DFT results

ordered Mg₀.₅Cd₀.₅Te₀.₅Se₀.₅ (space group P4/mmm)
functional: HSE06
near-Fermi-level density of states (DOS, window half-width ≈ 0.2 eV): 0.034 states/eV per atom

Pb₂MnWO₆ (space group P2₁/c)
functional: r²SCAN
remark: not the ground state; doubtful
reciprocal of the direction-averaged inverse hole effective mass: 0.862 m0

AgGaS₂ (space group R3̄m), shear strain of +0.75% between the [112̄0] and [11̄00] directions
functional: HSE06
remark: doubtful
electron effective mass: 0.33 m0

Pb₅GeO₈ (space group P1̄)
functional: MVS
photon energy at which the absorption coefficient reaches 10 μm⁻¹: 3.105 eV
reflectance R at λ = 589 nm: 18.91 %
refractive index at 589 nm: 2.539
k (589 nm): 0.000
refractive index at 193 nm: 1.850
k (193 nm): 1.236

C₅H₃BrN₂Se₂ (space group P1), under an applied pressure of 4 GPa
functional: HSE06+D3
computed bandgap energy: 2.9 eV

Bi₂InO₄F (space group C2/m), +1.6% biaxial (001) strain at constant perpendicular cell length
functional: MACE-MPA-0 (machine-learned potential)
total energy per atom referenced to zero strain: 4.654 meV per atom
average in-plane normal stress (+ tensile, − compressive): 3.050 GPa

RuCu₇ (space group Fm3̄m)
functional: r²SCAN
near-Fermi-level density of states (DOS, window half-width ≈ 0.2 eV): 0.614 states/eV per atom

BaVI4 (space group P2/m), spins parallel
functional: rev-vdW-DF2
a: 6.760 Å
lattice parameter b: 4.379 Å
c lattice constant: 8.092 Å
mass density: 4.830 g cm⁻³
avg. NN distance r_NN: 2.975 Å